First-principles data

formula & space group & method & remark & E$_{form}$ [eV per atom] \\
\hline
ScHf2V & Pmm2 & r2SCAN meta-GGA & doubtful: it includes the strain energy of another functional's geometry & 0.2 \\
C1 Ge1 Li4 O6 & C2, #5 & DFT (PBEsol) & - & -1.9 \\
ordered Mg$_{0.5}$Zn$_{0.5}$O & R$\bar{3}$m, #166 & rev-vdW-DF2 & - & -2.1 \\
C2 Nb1 Ti1 & P4/mmm, #123 & DFT (PBE) & doubtful: it includes the strain energy of another functional's geometry & -0.8 \\